ωB97M-V//ωB97X-D3(BJ) run on gas-phase dissociative electron attachment e⁻ + Ru(CO)2(CNMe) → Ru(CO)2 + CNMe⁻ (as loosely held pieces), CNMe: methyl isocyanide (remark: not checked against measurements) finished: thermodynamic threshold energy at 0 K = 2.00 eV
PBEsol on rescaled r2SCAN geometries run on RhAl in Pm-3m, H trapped at a vacancy of Al, H next to 2 Rh and 1 Al, including the vacancy's formation, H taken from H2 gas, removed Al referred to the pure element (remark: not checked against measurements) finished: heat of solution without zero-point correction = 2.35 eV, solution energy with zero-point vibrational energy (ZPVE) evaluated at the r2SCAN level = 2.38 eV
r2SCAN run on (32-53) twin boundary of hexagonal close-packed Zr (remark: not checked against measurements) finished: single-crystal cleavage work parallel to the boundary planes = 3.67 J/m^2
RPBE ΔSCF on r2SCAN+rVV10 geometries run on gaseous tetramethoxotin (Sn(OMe)4), Sn atom (bonded to 4 O), one molecule in free space (remark: its calibration, in a metal, may not carry over) finished: Sn 3d5/2 binding energy (referenced to the vacuum level, calibrated to one measured line) = 492.60 eV
r2SCAN+rVV10 run on H/Si0.5Ge0.5(100)-(2×1) at a coverage of one H on each dimer atom, etch step (*Si)2(*SiH)Ge(OH) + H2O(g) → (*Si)(*SiH)Ge(OH)2 + *SiH (H2O breaking the Ge-Si back bond), at the Ge atom initially bonded to one O (1.81 Å) and three Si (2.40, 2.42, 2.46 Å), 2.42 Å bond cleaved, 1.22 nm² surface cell (remark: one random arrangement of the alloy) finished: Ge-O distance at the transition state (a bond that the reaction forms) = 1.96 Å, Si-H distance at the transition state (a bond that the reaction forms) = 1.88 Å, scissile O–H bond length in the transition structure = 1.15 angstrom, scissile Ge–Si bond length in the transition structure = 3.39 angstrom, ν_imag(TS) (lower bound) = 585 cm^-1
r2SCAN+rVV10 run on otherwise hydrogen-terminated Si(001)-2×1 surface, reaction SiH2Br2(g) → SiH2Br* + Br* (dissociative adsorption) at the two atoms of one dimer (bare Si and bare Si), simulation cell of area 2.36 nm² (remark: its k-points omit Γ, so the gap may be too wide) finished: highest occupied level of the slab relative to the vacuum level before the reaction = -5.15 eV, slab LUMO energy relative to vacuum before the reaction step = -3.98 eV
PBEsol on r2SCAN geometries run on substitutional Cu on the Ti site in amorphous Ti42C17N41, average over sites (remark: not checked against measurements; a learned potential made the glass; some hops end in hardly any well; some hops differ from the host atom's; sites were chosen for an easy hop of the host's atom) finished: activation energy of the vacancy hop relative to that of Ti itself (difference in barriers minus vacancy binding) = -0.89 eV
LDA run on tetragonal (P42/nmc) Hf0.5Zr0.5O2 with Ti on 6.25% of the cation sites, clamped to the polar phase's (001) plane at +1% biaxial strain, in its own lowest orientation, one quasi-random Hf15Zr15Ti2O64 cell (remark: not checked against measurements; the tetragonal cell is distorted, and is tetragonal only on average) finished: calculated band gap (counting any defect levels) = 3.48 eV